{"formula": "Li2V7Si4S16", "sg": "P1", "xc": "r2SCAN+rVV10", "atomic volume [Å3/atom]": 18.1}
{"formula": "In23 Mg1 S48 Sc7 Tc1", "sg": "R3, No. 146", "xc": "r2SCAN", "atomic volume [Å3/atom]": 21.9}
{"formula": "barium aluminum oxide (Ba4Al6O13)", "sg": "I-43m, No. 217", "xc": "PBEsol", "calculated minimum direct band gap [eV]": 3.20}
{"formula": "rhodium gallium arsenide (Rh7Ga2As3)", "sg": "R-3m, No. 166", "xc": "r2SCAN+rVV10", "ΔHf [eV atom⁻¹]": -0.50}
{"formula": "intermetallic Co8Al7", "sg": "I4/mmm, No. 139", "xc": "r2SCAN", "ρ [g cm⁻³]": 6.43, "decomposition energy ΔEd (compound minus competing phases) [meV per atom]": 22, "cohesion energy [eV atom⁻¹]": 4.68, "electronic density of states at the Fermi level N(EF) [per eV per atom]": 0.35}
{"formula": "tantalum manganese silicide (TaMn6Si6)", "sg": "P6/mmm, No. 191", "xc": "r2SCAN", "ΔHf [eV atom⁻¹]": -0.35}
{"formula": "intermetallic Mg2TiRu2", "sg": "I4/mmm, No. 139", "case": "(001) surface plane, slab: large", "xc": "RPBE", "E_ads(H) from RPBE [eV]": -0.49, "adsorption energy of CO calculated with the RPBE functional [eV]": -1.35, "RPBE ΔΔE_ads (H − CO) [eV]": 0.86}
{"formula": "intermetallic Ti3Mo2Tc2", "sg": "Cmcm, No. 63", "case": "(101) surface plane", "xc": "r2SCAN", "surface energy σ [J/m2]": 2.86}
{"formula": "V8C3O", "sg": "P2", "xc": "r2SCAN", "atomic volume [Å3/atom]": 10.7}
{"formula": "intermetallic Ti7Rh10Ga3", "sg": "P4/mmm, No. 123", "xc": "r2SCAN", "G [GPa]": 73, "Young's modulus [GPa]": 197}
{"formula": "calcium magnesium oxide (CaMg15O16)", "sg": "Pmmm, No. 47", "xc": "HSE06", "ΔHf [eV atom⁻¹]": -2.78}
{"formula": "intermetallic LiSc4Al3", "sg": "P4/mmm, No. 123", "xc": "r2SCAN", "ΔHf [eV atom⁻¹]": -0.35}